Ru2CoCu2Al5 (space group P4mm), Ni substituting for Co, 1 in 4 by DFT-LDA -> highest spin magnetic moment among all atomic sites 0.036 μB
CuSr2P2O8 (space group C2/m), (001) facet, 18.8 Å film by HSE (remark: not the ground state) -> highest spin magnetic moment among all atomic sites 0.770 μB
V2OF4 (space group P-1) by r2SCAN+D3(BJ) -> highest spin magnetic moment among all atomic sites 1.597 μB
VNbI6 (space group P-31m) by GGA-PBEsol (remark: doubtful: the moment doesn't fit the electron count, so bands are partly filled on this k-mesh) -> highest spin magnetic moment among all atomic sites 2.724 μB
FeLi2SiO4 (space group Pmn21) by optB88-vdW -> highest spin magnetic moment among all atomic sites 3.484 μB
PtMnSe2S2 (space group P2/m) by SCAN+rVV10 (remark: not the ground state) -> highest spin magnetic moment among all atomic sites 3.220 μB
Cu3As2O8 (space group P-1), Bi substituting for As, 1 in 4 by r²SCAN (remark: not the ground state) -> highest spin magnetic moment among all atomic sites 0.735 μB
SrSiV2O8 (space group P-3), neutral Cu interstitial defect, 36-atom cell by GGA-PBEsol (remark: doubtful: the result may have an error that comes from the set-up or the analysis) -> highest spin magnetic moment among all atomic sites 0.172 μB